crystal & symmetry & measured & functional & result \\
\hline
silicon disulfide & I-42d & SiS2 (orthorhombic, Ibam): density 2.02 g/cm³ & rev-vdW-DF2 & ρ 2.53 g/cm^3; ΔE vs. competing phases 98 meV per atom \\
CoBe3 & P6_3/mmc & - & r2SCAN & ρ 4.37 g/cm^3; cohesive energy (E_coh) 4.22 eV atom⁻¹; total DOS at the Fermi energy 0.41 per eV per atom \\
Ga4PbBi5 & R3m & - & r2SCAN & ρ 7.58 g/cm^3; ΔE vs. competing phases 32 meV per atom; cohesive energy (E_coh) 2.55 eV atom⁻¹; total DOS at the Fermi energy 0.17 per eV per atom \\
Sr3MoO6 & P2_1/c & - & r2SCAN & ρ 5.14 g/cm^3; ΔE vs. competing phases 13 meV per atom; cohesive energy (E_coh) 5.67 eV atom⁻¹ \\
TiNbHg8 & Pm-3m & - & r2SCAN & ρ 10.27 g/cm^3; ΔE vs. competing phases 277 meV per atom; cohesive energy (E_coh) 1.22 eV atom⁻¹; total DOS at the Fermi energy 0.61 per eV per atom \\
trisodium vanadate & Pmn2_1 & Na3VO4 (cubic): density 2.722 g/cm³ & r2SCAN & ρ 2.60 g/cm^3; cohesive energy (E_coh) 4.75 eV atom⁻¹ \\
BaMn2S3 & Cmcm & - & r2SCAN & ρ 4.00 g/cm^3; ΔE vs. competing phases 49 meV per atom; cohesive energy (E_coh) 4.42 eV atom⁻¹ \\
Tl3O3F & Pm & - & r2SCAN+rVV10 & ρ 8.74 g/cm^3; ΔE vs. competing phases 130 meV per atom; cohesive energy (E_coh) 3.37 eV atom⁻¹ \\
AgCo2Cl6 & P21/m & - & r2SCAN+U & ρ 3.45 g/cm^3; ΔE vs. competing phases 13 meV per atom \\
Cd2UF7 & I4/mmm & - & r2SCAN & ρ 7.82 g/cm^3; cohesive energy (E_coh) 4.44 eV atom⁻¹; total DOS at the Fermi energy 0.15 per eV per atom \\
Fe2IrP & I-4 & - & r2SCAN & ρ 11.07 g/cm^3; ΔE vs. competing phases 195 meV per atom; cohesive energy (E_coh) 5.16 eV atom⁻¹; total DOS at the Fermi energy 0.50 per eV per atom \\
FeO3F2 & P6_3/mmc & - & r2SCAN & ρ 2.70 g/cm^3; cohesive energy (E_coh) 3.01 eV atom⁻¹ \\
V2CN & P4/mmm & - & r2SCAN & ρ 5.98 g/cm^3; ΔE vs. competing phases 116 meV per atom; cohesive energy (E_coh) 6.30 eV atom⁻¹; total DOS at the Fermi energy 0.61 per eV per atom \\
Rb2VBr4F2 & I4/mmm & - & r2SCAN+U+rVV10 & ρ 3.80 g/cm^3; ΔE vs. competing phases 17 meV per atom \\
nickel(II) selenide & Pca2_1 & NiSe (phase not stated): density 7.2 g/cm³ (300 K), cohesive energy 728 kJ/mol (heats of formation) & r2SCAN & ρ 5.85 g/cm^3; ΔE vs. competing phases 120 meV per atom; cohesive energy (E_coh) 3.82 eV atom⁻¹ \\
CuFeOF3 & P-1 & - & r2SCAN+rVV10 & ρ 4.83 g/cm^3; ΔE vs. competing phases 45 meV per atom; cohesive energy (E_coh) 4.41 eV atom⁻¹ \\